ZrTiSi2 (Pmn21), (100) surface, 5.6 Å film; DFT-PBE; specific surface energy: 1.82 J/m²
AlSb(100) surface (I-4m2, no. 119), 5.4 Å film; PET-OMAD-S (machine-learned potential); specific surface energy: 0.38 J/m²